First-principles data

| Formula | Case | Theory | Remark | Relative energy of the initial state (zero: separated neutral dangling bond and NH3 gas molecule) [eV] |
|---|---|---|---|---|
| O₂Si≡Si• centre near the SiO2/Si(111) interface | 1.4 Å into the amorphous SiO2 from interface 1, total charge 0, reaction: Si• + NH3 → Si-NH2 + H | r2SCAN | one path at one site in one model; the released atom ends up bonded, not free; an end point may not be fully relaxed; not checked against measurements | 0.00 |